Calculated properties

We ran HSE on AgNi3 (space group I4/mmm) (remark: doubtful: it includes the strain energy of another functional's geometry) and found that its energy of formation is 0.24 eV per atom. We ran PET-OMat-S (machine-learned potential) on ordered GeS0.75Te0.25 (space group C2/m) and found that its energy of formation is -0.14 eV per atom. We ran SevenNet-l3i5 (machine-learned potential) on CuY2Ge6 (space group Amm2) and found that its energy of formation is -0.44 eV per atom. When PtNa2O3 (space group C2/m) is calculated with GGA-PBEsol, the energy of formation is -1.23 eV per atom.